Calculated properties

compound & system & theory & remark & log10 of the diffusivity in m²/s (25 °C) & log10 of the diffusivity in m²/s (100 °C) & log10 of the diffusivity in m²/s (400 °C) \\
\hline
additional O atom in a-Mo$_2$C & mean of per-cell values, not corrected for tunneling & RPBE + harmonic transition-state theory on rescaled r2SCAN geometries and vibrations & not checked against measurements; for H in metallic glasses such barriers are mostly above the measured ones; a learned potential made the glass; may be off by several orders of magnitude & -45.6 & -37.8 & -23.9 \\